Q: What does r2SCAN give for Y₂Ti₄Al₃C₃ [C2/c]?
A: The N_4d(E_F) of Y in states/(eV·Y atom) is 0.43, the N_3d(E_F) of Ti in states/(eV·Ti atom) is 0.70, the N_3p(E_F) of Al in states/(eV·Al atom) is 0.15 and the N_2p(E_F) of C in states/(eV·C atom) is 0.059.

Task: estimate the r2SCAN result for V₆PdAs [Pm3̄].
Answer: N_3d(E_F) of V in states/(eV·V atom) 1.03, N_4d(E_F) of Pd in states/(eV·Pd atom) 0.25, N_4s(E_F) of As in states/(eV·As atom) 0.023 and N_4p(E_F) of As in states/(eV·As atom) 0.13

Q: What does r2SCAN give for Li₂InSn [Pmmn]?
A: The N_5s(E_F) of In in states/(eV·In atom) is 0.12, the N_5p(E_F) of In in states/(eV·In atom) is 0.27, the N_5s(E_F) of Sn in states/(eV·Sn atom) is 0.050 and the N_5p(E_F) of Sn in states/(eV·Sn atom) is 0.36.

Q: What does r2SCAN give for La₂Zn₅Al₃ [Ibam]?
A: The N_5d(E_F) of La in states/(eV·La atom) is 0.70, the N_4f(E_F) of La in states/(eV·La atom) is 0.071, the N_3d(E_F) of Zn in states/(eV·Zn atom) is 0.010 and the N_3p(E_F) of Al in states/(eV·Al atom) is 0.29.

Q: What does r2SCAN give for Ba2Zn4Ga3Ge [P-4m2]?
A: The N_5d(E_F) of Ba in states/(eV·Ba atom) is 0.59, the N_3d(E_F) of Zn in states/(eV·Zn atom) is 0.017, the N_4s(E_F) of Ga in states/(eV·Ga atom) is 0.062, the N_4p(E_F) of Ga in states/(eV·Ga atom) is 0.62, the N_4s(E_F) of Ge in states/(eV·Ge atom) is 0.047 and the N_4p(E_F) of Ge in states/(eV·Ge atom) is 0.58.

Task: estimate the r2SCAN result for MnNi2Pd6 [C2/m].
Answer: N_3d(E_F) of Mn in states/(eV·Mn atom) 0.13, N_3d(E_F) of Ni in states/(eV·Ni atom) 0.80 and N_4d(E_F) of Pd in states/(eV·Pd atom) 0.39

Task: estimate the r2SCAN result for La7Co2Ag2 [Imm2].
Answer: N_5d(E_F) of La in states/(eV·La atom) 1.06, N_4f(E_F) of La in states/(eV·La atom) 0.11, N_3d(E_F) of Co in states/(eV·Co atom) 0.54 and N_4d(E_F) of Ag in states/(eV·Ag atom) 0.040

Task: estimate the r²SCAN+rVV10 result for (O₂)RuF₅ [Immm].
Answer: N_4d(E_F) of Ru in states/(eV·Ru atom) 0.072, N_2p(E_F) of O in states/(eV·O atom) 1.31 and N_2p(E_F) of F in states/(eV·F atom) 0.007

Task: estimate the r2SCAN result for Ca₂AuZn₃ [Fmmm].
Answer: N_3d(E_F) of Ca in states/(eV·Ca atom) 0.50, N_5d(E_F) of Au in states/(eV·Au atom) 0.037 and N_3d(E_F) of Zn in states/(eV·Zn atom) 0.005

Q: What does r2SCAN give for AgV₄S₈ [C2/m]?
A: The N_4d(E_F) of Ag in states/(eV·Ag atom) is 0.14, the N_3d(E_F) of V in states/(eV·V atom) is 0.22 and the N_3p(E_F) of S in states/(eV·S atom) is 0.10.

Task: estimate the r2SCAN result for Mn₅Al₂SiB₂ [P4/mbm].
Answer: N_3d(E_F) of Mn in states/(eV·Mn atom) 0.69, N_3p(E_F) of Al in states/(eV·Al atom) 0.12, N_3p(E_F) of Si in states/(eV·Si atom) 0.061 and N_2p(E_F) of B in states/(eV·B atom) 0.068

Q: What does r2SCAN give for ZrVB₂ [Amm2]?
A: The N_4d(E_F) of Zr in states/(eV·Zr atom) is 0.44, the N_3d(E_F) of V in states/(eV·V atom) is 0.75 and the N_2p(E_F) of B in states/(eV·B atom) is 0.055.

Q: What does r²SCAN+rVV10 give for Y₂Se [Cmcm]?
A: The N_4d(E_F) of Y in states/(eV·Y atom) is 0.86 and the N_4p(E_F) of Se in states/(eV·Se atom) is 0.089.

Q: What does r2SCAN give for CrFe₅Al₆ [Cmmm]?
A: The N_3d(E_F) of Cr in states/(eV·Cr atom) is 1.04, the N_3d(E_F) of Fe in states/(eV·Fe atom) is 0.68 and the N_3p(E_F) of Al in states/(eV·Al atom) is 0.18.

Q: What does r2SCAN give for BaNi₂As₄ [Fddd]?
A: The N_5d(E_F) of Ba in states/(eV·Ba atom) is 0.18, the N_3d(E_F) of Ni in states/(eV·Ni atom) is 0.68, the N_4s(E_F) of As in states/(eV·As atom) is 0.033 and the N_4p(E_F) of As in states/(eV·As atom) is 0.31.

Task: estimate the r2SCAN result for Ni₅Ge [Cmme].
Answer: N_3d(E_F) of Ni in states/(eV·Ni atom) 1.03, N_4s(E_F) of Ge in states/(eV·Ge atom) 0.052 and N_4p(E_F) of Ge in states/(eV·Ge atom) 0.18